DFT results

Compound & Space group & System & Theory & Remark & Result \\
\hline
ferroelectric orthorhombic HfO$_2$ & - & aluminum atom occupying a hafnium lattice site complexed with a silicon atom occupying a hafnium lattice site (AlHf–SiHf), charge state -1, C1 symmetry & RPBE at r²SCAN's lattice & - & average distance between the defect Si atom and 4 neighboring O atoms 1.676 angstrom \\
hydroxylated rutile SnO$_2$(110) with 4.7 terminal and 4.7 bridging OH per nm² & - & surface O atom (bonded to H and Sn, and to Zn of the adsorbate; 0.1 Å above the adsorbate-free surface's top heavy atom) beside the adsorbed product of the step O-H* + ZnEt2 → O-ZnEt* + C2H6, adsorbate coverage of 0.78 per nm² & HSE06 ΔSCF on r²SCAN+rVV10 geometries & its lab check passed, but had no case like this; the product may have lower forms & O 1s BE (vs. E$_{vac}$ of the adsorbate-free surface, one-point calibration to experiment) 537.56 eV; binding energy offset of the oxygen 1s photoemission peak from the substrate's own peak 1.53 eV \\
Si self-diffusion along the Σ7 (321)[-111] symmetric tilt grain boundary in diamond-cubic Si & - & charge 0 & DD-PBE0 & not checked against measurements & V_Si migration barrier along [-111] 2.37 eV; V_Si migration barrier along [1-45] 2.37 eV; E$_m$(Si_i) along [-111], self-interstitial 1.26 eV; E$_m$(Si_i) along [1-45], self-interstitial 1.40 eV \\
Pt$_2$Al$_3$ & P-3m1, trigonal & free-standing [2-1-10] NW (diameter 1.18 nm), 29-atom Al$_{17}$Pt$_{12}$ repeat unit & r²SCAN & not checked against measurements; partly reconstructed from the ideal cut & energy per atom relative to the bulk crystal at 0 K (excess atoms referenced to Pt metal) 0.609 eV per atom; surface energy per nominal area at 0 K (excess atoms referenced to Pt metal) 1.81 J m⁻² \\
Ru(0001) surface step (CH$_3$)$_3$CNH$_2$(a) → CH$_3$C(CH$_2$)(CH$_3$)NH$_2$(a) + H(a) (1.9 MeCp/nm² preadsorbed) & - & simulation cell of 1.59 nm² in the surface plane & RPBE//rev-vdW-DF2 & any barrier to entering the layer is left out & transition-state energy referenced to the vapour-phase reactant 1.19 eV \\
freestanding ZrO$_2$ membrane with (001) faces and 6 cation layers, derived from the polar oIII polymorph (Pca2_1) & - & polar axis c, 1×2 cell, with 2 × (OH⁻ added on the positive face and H⁺ added on the negative face), doped with 1 Y for Zr and 1 interstitial H per 53 Å² cell, dopants in the middle layers & one-shot HSE06 on r²SCAN+rVV10 orbitals and geometries & not checked against measurements; sensitive to the arrangement of H; the k-mesh can miss a band edge & ionization energy at the positive polar face 7.42 eV; ionization energy of the negative polar surface 6.59 eV; electron affinity of the positive polar surface 2.28 eV; E$_{vac}$ − E$_{CBM}$ at the negative polar face 1.45 eV; calculated electronic band gap (counting any surface states) 5.14 eV \\
Re/Al(111) (single adatom) & - & - & r²SCAN+rVV10 in VASP & this method missed its lab check on barriers; the adatom is metastable, as it's lower once it enters or rearranges the surface; functionals disagree on its spin & surface migration energy by the hopping mechanism, easiest direction 0.293 eV \\
SiC & F-43m & B on C's site at the Si core of the Lomer edge dislocation, Burgers vector 1/2⟨110⟩, line along ⟨110⟩, glide plane (001), core structure: 5/7 ring, one defect per 12.3 Å of line & HSE06 on r²SCAN geometries & the same calculation in r2SCAN missed its lab check in Si; the crystal between the cell's cores is strongly sheared & E$_b$ to the dislocation (E$_b$ > 0 attractive), E$_F$ − E$_{VBM}$ = 0.34 eV 2.10 eV; E$_b$ to the dislocation (E$_b$ > 0 attractive), E$_F$ − E$_{VBM}$ = 2.18 eV 1.67 eV \\